Simulation summary

With r²SCAN+rVV10, we obtain for Ag2 Cs1 O4 V1 (No. 122) an enthalpy of formation of -1.57 eV atom⁻¹.